First-principles data

crystal; system; theory; remark; core-level Ga 2p binding-energy shift (relative to its element's mean in the defect-free film) [eV]
amorphous InGaZnO4 of low density (5.53 g/cm³); "Ga atom (neighbours O at 1.82, 1.83 and 1.87 Å; H at 1.62 Å; nearest metal Ga at 3.05 Å; 1.62 Å from the defect) at an O vacancy holding one H (charge -1; as H on metal; the missing O was bonded to 1 In, 1 Ga and 1 Zn; nearest metals Ga at 1.8 Å, Zn at 1.9 Å, In at 2.6 Å, Ga at 2.8 Å and Ga at 3.4 Å)"; r2SCAN ΔSCF; "not checked against measurements; a learned potential made the glass; metals trap two of the electrons, and in HSE06 such forms are almost never as stable as charge +1; without the cell's charged background, about 0.2 eV higher per unit of positive charge"; 0.83